First-principles data

YLiSe2 in P-3m1 by r²SCAN -> formation energy per atom -1.95 eV atom⁻¹
tetragonal PtSe in P4$_2$/mmc by LDA -> formation energy per atom -0.24 eV atom⁻¹
hexagonal YAlSn in P$\bar{6}$m2 by HSE -> formation energy per atom -0.53 eV atom⁻¹
Zn4Cu2Ga in I4/mmm by HSE (remark: doubtful: it includes the strain energy of another functional's geometry) -> formation energy per atom 0.04 eV atom⁻¹
Al2SbBi in I-42d by PET-MAD-S 1.6 (machine-learned potential) -> formation energy per atom -0.13 eV atom⁻¹
rhombohedral SrRuZnH$_6$ in R3m by RPA@r2SCAN -> formation energy per atom -0.26 eV atom⁻¹
tetragonal AgV$_2$Ga$_4$ in I4/mmm by r²SCAN -> formation energy per atom -0.08 eV atom⁻¹
orthorhombic Ba$_2$Cu$_3$O$_5$ in Cmmm by vdW-DF-cx -> formation energy per atom -1.59 eV atom⁻¹
monoclinic In$_6$As$_2$PSb$_3$ in C2/m by LDA (remark: doubtful: it includes the strain energy of another functional's geometry) -> formation energy per atom -0.03 eV atom⁻¹
InY2Ag in P4/mmm by PET-MAD-S 1.6 (machine-learned potential) -> formation energy per atom -0.49 eV atom⁻¹
hexagonal Mo$_2$CSi in P6$_3$/mmc by mBEEF -> formation energy per atom -0.03 eV atom⁻¹
trigonal B$_6$NP$_5$ in P3m1 by HSE -> formation energy per atom -0.37 eV atom⁻¹